Simulation summary

compound, symmetry, method, result
Zr3TaN4, "Pm-3m, no. 221", r2SCAN+rVV10, area-averaged γ of the equilibrium crystal shape (ECS) 2.02 J/m2; fraction of the Wulff shape covered by the predominant {hkl} family 70 %; Wulff shape flatness 1; degree of elongation of the equilibrium particle shape 1; equilibrium morphology sphericity 0.89; formation energy of a 5 nm nanoparticle -1.570 eV per atom
CsNaZr6Co2P4S4, R-3m, DFT (r2SCAN), enthalpy of formation -1.51 eV per atom